DFT results

PW6B95-D3(BJ)//ωB97X-D3(BJ) run on product complex of the gas-phase protolysis Cu(iPr-amd) + HCl → CuCl + HiPr-amd, singlet; HiPr-amd: N,N'-diisopropylacetamidine, iPr-amd: N,N'-diisopropylacetamidinate (remark: not checked against measurements) finished: enthalpy change from the free reactants at 298 K = -271.5 kJ mol⁻¹
PBE0-D3(BJ)//ωB97X-D3(BJ) run on exit-channel complex of the gas-phase In(CH3)3 + SiH2I2 → In(CH3)2I + SiH2ICH3 ligand exchange, in the singlet electronic state (remark: not checked against measurements) finished: enthalpy change from the free reactants at 298 K = -149.9 kJ mol⁻¹
ωB97M-V//ωB97X-D3(BJ) run on the reactant complex of the gas-phase reaction Hf(CH3O)3Cp + HOSiH2OSiH2OH → Hf(OSiH2OSiH2OH)(CH3O)2Cp + CH3OH, singlet; path: direct proton transfer from the second OH; second reactant: a molecular model of a pair of neighbouring silanols; surface modeled: silica (remark: not checked against measurements) finished: enthalpy change from the free reactants at 298 K = -71.8 kJ mol⁻¹
ωB97M-V//ωB97X-D3(BJ) run on the reactant complex of the gas-phase ligand exchange WCl6 + AlH3 → WHCl5 + AlH2Cl, singlet (remark: not checked against measurements) finished: enthalpy change from the free reactants at 298 K = -29.6 kJ mol⁻¹
PBE0-D3(BJ)//ωB97X-D3(BJ) run on an intermediate of the gas-phase ligand exchange Ni(tmeda)Cl2 + AlH(CH3)2 → NiH(tmeda)Cl + Al(CH3)2Cl, triplet, with both the old and the new bonds; tmeda: tetramethylethylenediamine (remark: not checked against measurements) finished: enthalpy change from the free reactants at 298 K = -136.1 kJ mol⁻¹
ωB97M-V//ωB97X-D3(BJ) run on exit-channel complex of the gas-phase Al(CH3)2Cl + SiCl4 → Al(CH3)Cl2 + SiCl3CH3 ligand exchange, in the singlet electronic state (remark: not checked against measurements) finished: enthalpy change from the free reactants at 298 K = -124.1 kJ mol⁻¹
PW6B95-D3(BJ)//ωB97X-D3(BJ) run on exit-channel complex of the gas-phase RhCl(CO)2 + Zn(C2H5)2 → Rh(C2H5)(CO)2 + Zn(C2H5)Cl ligand exchange, in the singlet electronic state (remark: not checked against measurements) finished: enthalpy change from the free reactants at 298 K = -162.4 kJ mol⁻¹
r²SCAN-D4//ωB97X-D3(BJ) run on an intermediate of the gas-phase ligand exchange Ir(C2H4)2Cp + AlH3 → IrH(C2H4)2 + AlH2Cp, singlet, with both the old and the new bonds (remark: not checked against measurements) finished: enthalpy change from the free reactants at 298 K = -91.6 kJ mol⁻¹
PBE0-D3(BJ)//ωB97X-D3(BJ) run on exit-channel complex of the gas-phase TaF5 + AlH(CH3)2 → TaHF4 + Al(CH3)2F ligand exchange, in the singlet electronic state (remark: not checked against measurements) finished: enthalpy change from the free reactants at 298 K = -143.1 kJ mol⁻¹
r²SCAN-D4//ωB97X-D3(BJ) run on reactant complex of the gas-phase oxidative addition Ir(acac)(CO) + H2O → IrH(acac)(OH)(CO), singlet; acac: acetylacetonate (remark: not checked against measurements) finished: enthalpy change from the free reactants at 298 K = -125.3 kJ mol⁻¹
r²SCAN-D4//ωB97X-D3(BJ) run on entrance-channel complex for gas-phase formation of Nb(SiBrCl2)Br4 from NbBr5 and SiCl2 by insertion, in the singlet electronic state (remark: not checked against measurements) finished: enthalpy change from the free reactants at 298 K = -68.7 kJ mol⁻¹
PW6B95-D3(BJ)//ωB97X-D3(BJ) run on reactant complex of the gas-phase reaction HfCp2Cl2 + Si(OH)2(OSiH3)2 → Hf(OSi(OH)(OSiH3)2)Cp2Cl + HCl, singlet; second reactant: a molecular model of a geminal silanol; surface modeled: silica (remark: not checked against measurements) finished: enthalpy change from the free reactants at 298 K = -43.4 kJ mol⁻¹
r²SCAN-D4//ωB97X-D3(BJ) run on product complex of the gas-phase reaction HCl + Si(OH)3(Si(OH)3) → SiH(OH)3 + SiCl(OH)3, singlet; second reactant: a molecular model of an oxygen vacancy, which is an Si-Si bond; surface modeled: silica (remark: not checked against measurements) finished: enthalpy change from the free reactants at 298 K = -167.9 kJ mol⁻¹
ωB97M-V//ωB97X-D3(BJ) run on AlF3···CH3CH(CH3)OH reactant complex on the gas-phase protonolysis pathway to Al(CH3CH(CH3)O)F2 + HF, in the singlet electronic state (remark: not checked against measurements) finished: enthalpy change from the free reactants at 298 K = -153.4 kJ mol⁻¹
ωB97M-V//ωB97X-D3(BJ) run on the reactant complex of the gas-phase oxidative addition Ru(Me-amd)2(CO) + NH3 → RuH(Me-amd)2(NH2)(CO), singlet; Me-amd: N,N'-dimethylacetamidinate (remark: not checked against measurements) finished: enthalpy change from the free reactants at 298 K = -105.6 kJ mol⁻¹
PW6B95-D3(BJ)//ωB97X-D3(BJ) run on intermediate of the gas-phase oxidative addition Rh(MeCp) + Si2H6 → Rh(MeCp)(SiH3)2, multiplicity = 3, bonds present: both old and new (remark: not checked against measurements) finished: enthalpy change from the free reactants at 298 K = -142.1 kJ mol⁻¹